Calculated properties

Crystal & Space group & Case & Functional & Remark & Result \\
\hline
Mn2CoZn & P4mm & (110) surface, 4.0 Å film & HISS & - & calculated electronic band gap 0.00 eV \\
CaAuAs & P6$_3$mc & (11-20) surface plane, film thickness 11.0 Å & DFT-HSE06 & - & IP 4.20 eV \\
Sc$_2$ZrAlC & P4/mmm & neutral Zr vacancy (V$_\text{Zr}$), periodic cell with 30 atoms & DFT-r2SCAN & doubtful: the cell, or its vacuum, may be too small for this result & largest displacement of a host atom 0.223 Å \\
Ca$_4$Rh$_2$Zn$_3$ & C2/m & - & DFT-PBEsol & - & calculated electronic band gap 0.00 eV \\
Sc$_8$RuCu$_2$ & P-1 & neutral Sc self-interstitial (Sc$_\text{i}$), periodic cell with 33 atoms & BEEF-vdW & - & electronic DOS in a window of about ±0.4 eV centered on the Fermi energy 0.948 states/eV per atom \\
Pt3GaO8 & R-3m & neutral Ga-on-Pt antisite, 24-atom cell & r2SCAN+D3(BJ) & - & average displacement of first-nearest-neighbor atoms away from the defect site 0.003 Å; largest displacement of a host atom 0.046 Å \\
MoAs$_2$ & Cmc2$_1$ & neutral Mo vacancy (V$_\text{Mo}$), periodic cell with 36 atoms & DFT-r2SCAN & - & electronic DOS in a window of about ±0.4 eV centered on the Fermi energy 0.286 states/eV per atom \\
Rb2CuBr3 & Pnma & neutral Br vacancy (site 2 of 3), 48-atom cell, from the pure elements & DFT-PBEsol & doubtful: the cell, or its vacuum, may be too small for this result & energy of formation 3.92 eV \\
BaSc$_2$O$_4$ & I4$_1$/amd & Pb incorporated on the Sc sublattice (Pb$_\text{Sc}$), site fraction 1/8 & DFT (LDA) & - & calculated maximum bandgap in the neighbourhood of the Fermi energy 2.163 eV; calculated E$_{LUMO}$ − E$_{HOMO}$ 0.000 eV \\
SrPt4B & P6/mmm & - & DFT-r2SCAN & - & unit-cell edge length a 5.548 Å; lattice parameter c 7.526 Å \\
Ga5AlN2As4 & Cm & S substituting for N (site 1 of 2), 1 in 6 & DFT-r2SCAN & - & electronic DOS in a window of about ±0.4 eV centered on the Fermi energy 0.107 states/eV per atom \\
FeCo$_4$Ni$_8$ & C2/m & (100) surface plane, film thickness 7.8 Å & AM05 & - & net magnetic moment μ 1.16 μB per atom \\
SeO2 & P212121 & - & HSE06+D3 & - & unit-cell edge length a 4.329 Å; b lattice parameter 5.228 Å; lattice parameter c 8.029 Å \\
Pd2Ge & I4/mmm & - & r2SCAN+SOC & - & electronic DOS in a window of about ±0.4 eV centered on the Fermi energy 0.347 states/eV per atom \\
MoBr$_3$ & Pmmn & neutral Cu interstitial defect (Cu$_\text{i}$), periodic cell with 32 atoms & mBEEF & doubtful: the moment doesn't fit the electron count, so bands are partly filled on this k-mesh & total spin magnetic moment of the cell 0.772 μ_B; largest local magnetic moment (spin contribution) 2.247 μ_B \\
TaTiRu$_4$Rh$_2$Al$_4$ & I4mm & - & rMS-RPBEl & doubtful: it includes the strain energy of another functional's geometry & ΔE$_{mix}$ vs. P4mm TiRu$_2$RhAl$_2$ and P4mm TaRu$_2$RhAl$_2$ -14.88 meV atom⁻¹ \\